formula	space group	case	method	formation energy E_f [eV]
Ba5In3HfTa3O18	P1, triclinic	neutral In monovacancy (VIn), In-rich chemical potentials	DFT (r2SCAN)	0.41
Sc8Ti31RuN40	P4/m, tetragonal	neutral N monovacancy (VN), N-rich chemical potentials	DFT (r2SCAN)	0.68
Li2CdTiTe4	I-42m	neutral Cd vacancy, Cd-rich	r2SCAN+rVV10	3.00
cubic spinel ZnGa2O4	-	neutral O monovacancy (VO), O-rich chemical potentials	DFT (r2SCAN)	5.36
BaGa2Se4	Cccm, orthorhombic	neutral Ga monovacancy (VGa), Ga-rich chemical potentials	DFT (r2SCAN)	4.35
KSm2AsS2	P-3m1	neutral S vacancy, S-rich	r2SCAN+rVV10	4.63
Ac3Bi2Ga3O12	Ia-3d, cubic	neutral Ga monovacancy (VGa), Ga-rich chemical potentials	DFT (r2SCAN)	5.71
ordered Mg0.75Hg0.25Se	P-43m, cubic	neutral Se monovacancy (VSe), Se-rich chemical potentials	r2SCAN+rVV10	2.83
Sc2AlN3	C2/m, monoclinic	neutral N monovacancy (VN), N-rich chemical potentials	DFT (r2SCAN)	3.65
La2CoHfO6	P21/c	neutral O vacancy, O-rich	r2SCAN+U+rVV10	6.62
WNiPt	Imm2, orthorhombic	neutral Ni monovacancy (VNi), Ni-rich chemical potentials	DFT (r2SCAN)	1.81
SiN	Pnnm, orthorhombic	neutral Si monovacancy (VSi), Si-rich chemical potentials	DFT (r2SCAN)	7.39
MgScZrN3	C2/m, monoclinic	neutral N monovacancy (VN), N-rich chemical potentials	DFT (r2SCAN)	3.46
Tm12SbTe20	P2/m	neutral Te vacancy, Te-rich	r2SCAN+rVV10	0.35
SrSi6N8	Pmn21, orthorhombic	neutral Si monovacancy (VSi), Si-rich chemical potentials	DFT (r2SCAN)	0.24
Ag3SiO4	C2/c, monoclinic	neutral O monovacancy (VO), O-rich chemical potentials	DFT (r2SCAN)	2.52